r2SCAN predicts that trinickel tetrasulfide (Ni<sub>3</sub>S<sub>4</sub>) (C2/m, #12) has an electronic density of states near the Fermi level (within about 0.2 eV) of 0.582 states/eV per atom.
TPSS predicts that Y<sub>3</sub>Tl (Pm-3m, #221) (biaxially strained by -0.75% in the (111) plane) has an electronic density of states near the Fermi level (within about 0.2 eV) of 1.463 states/eV per atom, an avg. Fermi velocity v<sub>F</sub> of 2.322 10⁵ m/s, a ΔE vs. the undeformed cell of 1.056 meV per atom and a ⟨σ<sub>∥</sub>⟩ (tension positive) of -0.800 GPa.
r2SCAN+rVV10 predicts that Pt<sub>2</sub>Ge<sub>3</sub>Se<sub>5</sub> (R-3m, #166) (remark: doubtful) has an electronic density of states near the Fermi level (within about 0.2 eV) of 0.418 states/eV per atom.
BEEF-vdW predicts that LuTe (P63/mmc) has an electronic density of states near the Fermi level (within about 0.2 eV) of 0.395 states/eV per atom.
optB88-vdW gives MnNi<sub>6</sub>Ga (P-6m2, #187) an electronic density of states near the Fermi level (within about 0.2 eV) of 1.112 states/eV per atom, a spin polarization around the Fermi energy of -31.22 % and a largest atomic spin magnetic moment of 3.226 Bohr magnetons.
LDA predicts that Ir<sub>3</sub>Si<sub>4</sub> (C2/m, #12) has an electronic density of states near the Fermi level (within about 0.2 eV) of 0.379 states/eV per atom.
LDA predicts that TlGeTe3 (P21/m) (at 1 GPa) (remark: doubtful: the cells may differ in a second way, such as a distortion that only some of them made, so their differences needn't come from the stated change) has an electronic density of states near the Fermi level (within about 0.2 eV) of 0.437 states/eV per atom.
r2SCAN gives AgCu (P4/mmm) (-1.5% uniaxial strain along [110]) an electronic density of states near the Fermi level (within about 0.2 eV) of 0.277 states/eV per atom, an avg. Fermi velocity v<sub>F</sub> of 10.46 10⁵ m/s, a ΔE vs. the undeformed cell of 0.841 meV per atom and a uniaxial normal stress (compression negative) of -1.253 GPa.
OFR2 predicts that Be4ZnTe5 (R-3m) has an electronic density of states near the Fermi level (within about 0.2 eV) of 0.333 states/eV per atom.
r2SCAN+SOC gives Cu3Sn (I4/mmm) an electronic density of states near the Fermi level (within about 0.2 eV) of 0.227 states/eV per atom and an avg. Fermi velocity v<sub>F</sub> of 9.956 10⁵ m/s.
r2SCAN+D3(BJ)-ATM+SOC predicts that CuAl2-type AgIn<sub>2</sub> (uniaxial strain ε = +0.5% along [110]) has an electronic density of states near the Fermi level (within about 0.2 eV) of 0.379 states/eV per atom.
rVV10 gives CaSb<sub>2</sub>RuO<sub>6</sub> (R3, #146) (uniaxial strain ε = -4.5% along [0001]) an electronic density of states near the Fermi level (within about 0.2 eV) of 0.423 states/eV per atom, a spin polarization around the Fermi energy of -92.88 % and a largest atomic spin magnetic moment of 1.321 Bohr magnetons.
r2SCAN-L predicts that V<sub>3</sub>Ta<sub>5</sub> (P4/mmm, #123) has an electronic density of states near the Fermi level (within about 0.2 eV) of 1.642 states/eV per atom.
PBEsol gives ordered Ba<sub>3</sub>Mg<sub>0.5</sub>Hg<sub>0.5</sub> (I4/mmm, #139) an electronic density of states near the Fermi level (within about 0.2 eV) of 1.401 states/eV per atom, a Voigt–Reuss–Hill shear modulus of 8.90 GPa, a VRH Young's modulus of 21.57 GPa, an elastic constant C<sub>11</sub> of 24.50 GPa, an elastic constant C<sub>12</sub> of 8.23 GPa and an elastic constant C<sub>13</sub> of 7.49 GPa.
LDA gives Ca<sub>2</sub>Pt<sub>2</sub>Zn (Immm, #71) an electronic density of states near the Fermi level (within about 0.2 eV) of 0.410 states/eV per atom.
N12 predicts that In<sub>2</sub>ZnN (Cmcm, #63) (uniaxial strain ε = -3% along [100]) has an electronic density of states near the Fermi level (within about 0.2 eV) of 0.225 states/eV per atom.
SCAN gives Ti3TaIn2C2 (P3m1) an electronic density of states near the Fermi level (within about 0.2 eV) of 0.355 states/eV per atom.
r2SCAN predicts that Zr2InN (P63/mmc) (+1.6% biaxial strain in the (0001) plane) has an electronic density of states near the Fermi level (within about 0.2 eV) of 0.424 states/eV per atom and a ⟨σ<sub>∥</sub>⟩ (tension positive) of 3.746 GPa.
mBEEF predicts that Ti<sub>2</sub>TaV<sub>3</sub>C<sub>4</sub> (P-3m1, #164) has an electronic density of states near the Fermi level (within about 0.2 eV) of 0.460 states/eV per atom, a spin polarization around the Fermi energy of 22.92 % and a largest atomic spin magnetic moment of 1.140 Bohr magnetons.
PBEsol gives TiMoN<sub>2</sub> (P-3m1, #164) an electronic density of states near the Fermi level (within about 0.2 eV) of 0.280 states/eV per atom.
r2SCAN gives W<sub>3</sub>Co<sub>2</sub>Al<sub>3</sub> (P-62m, #189) (biaxially strained by +1.2% in the (11-20) plane) an electronic density of states near the Fermi level (within about 0.2 eV) of 0.600 states/eV per atom, a ΔE vs. the undeformed cell of 3.797 meV per atom and a ⟨σ<sub>∥</sub>⟩ (tension positive) of 3.657 GPa.
SCAN gives Si2C3 (R3m) (at 2 GPa) an electronic density of states near the Fermi level (within about 0.2 eV) of 0.059 states/eV per atom.
r2SCAN gives Sr<sub>4</sub>Rh<sub>3</sub>P (Pmm2, #25) an electronic density of states near the Fermi level (within about 0.2 eV) of 0.619 states/eV per atom, a Voigt–Reuss–Hill shear modulus of 19.49 GPa, a VRH Young's modulus of 51.33 GPa, a Poisson's ratio (Hill) of 0.317, a longitudinal sound velocity v<sub>l</sub> (polycrystalline) of 3.702 km/s and an isotropic aggregate V<sub>S</sub> of 1.915 km/s.
LAK predicts that Ru2AgCu5 (P3m1) (-1.5% uniaxial strain along [0001]) has an electronic density of states near the Fermi level (within about 0.2 eV) of 0.751 states/eV per atom, a ΔE vs. the undeformed cell of 2.396 meV per atom and a uniaxial normal stress (compression negative) of -2.891 GPa.
r2SCAN predicts that CoAg<sub>3</sub>Cu<sub>4</sub> (Pmm2, #25) has an electronic density of states near the Fermi level (within about 0.2 eV) of 0.329 states/eV per atom, a spin polarization around the Fermi energy of -11.50 % and a largest atomic spin magnetic moment of 1.895 Bohr magnetons.
r2SCAN gives Sc<sub>2</sub>AuS (Cmcm, #63) (cell parameters taken from Sc<sub>2</sub>CuS) an electronic density of states near the Fermi level (within about 0.2 eV) of 0.423 states/eV per atom.
HSE12s gives Lu2O (P-3m1) an electronic density of states near the Fermi level (within about 0.2 eV) of 0.776 states/eV per atom and an avg. Fermi velocity v<sub>F</sub> of 4.068 10⁵ m/s.
PBEsol predicts that Y5Cu4Ga (P4/mmm) (at 2 GPa) has an electronic density of states near the Fermi level (within about 0.2 eV) of 0.595 states/eV per atom.
LDA predicts that Sc<sub>2</sub>InS (P6<sub>3</sub>/mmc, #194) has an electronic density of states near the Fermi level (within about 0.2 eV) of 0.504 states/eV per atom.
LDA predicts that B2 CoGa (Pm-3m) has an electronic density of states near the Fermi level (within about 0.2 eV) of 0.702 states/eV per atom and an avg. Fermi velocity v<sub>F</sub> of 2.716 10⁵ m/s.
r2SCAN gives Ba<sub>2</sub>RuPbS<sub>6</sub> (P4/mmm, #123) (pressurized to 1 GPa) an electronic density of states near the Fermi level (within about 0.2 eV) of 0.389 states/eV per atom and a largest atomic spin magnetic moment of 2.000 Bohr magnetons.
BEEF-vdW predicts that Ti<sub>2</sub>Pt<sub>3</sub> (Cmcm, #63) has an electronic density of states near the Fermi level (within about 0.2 eV) of 0.658 states/eV per atom.